| Compound | Symmetry | System | Theory | Volume [Å^3/atom] |
|---|---|---|---|---|
| Sn₂CuAu | P-31m | under uniaxial strain of +1.2% in the [1-100] direction | PBE+D3(BJ) | 21.2 |